With r2SCAN+SOC, we obtain for the (001) surface of Nb3WMo2 [Imma] (20.3 Å film) (remark: doubtful: it includes the strain energy of another functional's geometry) a surface formation energy of 2.84 J m⁻². Calculations on the (001) surface of PtAu5Cu6 [Immm] (5.9 Å film) with PET-OMat-S (machine-learned potential) yield a surface formation energy of 1.19 J m⁻². With DFT-r2SCAN, we obtain for the (001) surface of CoPSe [Pbca] (5.5 Å film) a surface formation energy of 0.64 J m⁻². Calculations on the (001) surface plane of I1 Pd1 Te1 [P4_2/mmc] (11.2 Å film) with r2SCAN+SOC (remark: doubtful: it includes the strain energy of another functional's geometry) yield a surface formation energy of 0.14 J m⁻². Calculations on the (010) surface plane of Ge1 Hf2 Ni1 Si1 [C2/m] (3.9 Å film) with DFT-PBEsol yield a surface formation energy of 2.32 J m⁻². Calculations on the (11-20) surface plane of Cu1 Fe1 Sb1 [R3m] (4.1 Å film) with DFT-PBEsol yield a surface formation energy of 1.24 J m⁻². With DFT-r2SCAN, we obtain for the (10-10) surface of Sc3RhGa3Si2 [P-62m] (17.0 Å film) a surface formation energy of 1.37 J m⁻². With DFT-HSE06, we obtain for the (100) surface plane of Al1 Pt5 [C2/m] (22.9 Å film) (remark: doubtful: it includes the strain energy of another functional's geometry) a surface formation energy of 1.64 J m⁻².